Hf2CO [#166] was studied in r2SCAN, where its formation energy from the elements equals -1.89 eV/atom.